{"formula": "monoclinic AlYSc2N4", "sg": "Cm", "xc": "r2SCAN50", "computed energy band gap [eV]": 4.09}
{"formula": "GaSc3N3As", "sg": "P3m1", "case": "on the lattice of GaIn3N3As", "xc": "DFT-HSE06", "computed energy band gap [eV]": 0.00}